First-principles data

PBEsol+DMFT run on Ta3CrAl2C2 [P3m1], neutral vacancy on the Ta sublattice (site 2 of 3), 32-atom simulation cell finished: largest lasting moment of a d shell in the paramagnet = 0.345 μB, largest instantaneous moment of a d shell = 1.993 μB
PBEsol+DMFT run on Fe5Si [P-3m1] finished: largest lasting moment of a d shell in the paramagnet = 2.209 μB, largest instantaneous moment of a d shell = 2.532 μB
PBEsol+DMFT run on Fe5Ni7 [C2/m] finished: largest lasting moment of a d shell in the paramagnet = 2.164 μB, largest instantaneous moment of a d shell = 2.537 μB
PBEsol+DMFT run on MnAl (manganese aluminum) [Pm-3m] finished: largest lasting moment of a d shell in the paramagnet = 2.483 μB, largest instantaneous moment of a d shell = 2.916 μB
PBEsol+DMFT run on Sb2CrS6 [C2/m], sheet, 2 layers finished: largest lasting moment of a d shell in the paramagnet = 2.855 μB, largest instantaneous moment of a d shell = 3.141 μB
PBEsol+DMFT run on TiPdSi [Pnma], Mn substituting for Ti, doped with 12.5% manganese finished: largest lasting moment of a d shell in the paramagnet = 3.362 μB, largest instantaneous moment of a d shell = 3.554 μB
PBEsol+DMFT run on inverse trirutile Cr2WO6, neutral W-on-Cr antisite, 36-atom simulation cell (remark: not the ground state) finished: largest lasting moment of a d shell in the paramagnet = 2.952 μB, largest instantaneous moment of a d shell = 3.109 μB
PBEsol+DMFT run on MnPdTe2 [R3m], Bi substituting for Te (next to 3 Mn and 1 Pd), 1/14 substitution finished: largest lasting moment of a d shell in the paramagnet = 3.801 μB, largest instantaneous moment of a d shell = 3.918 μB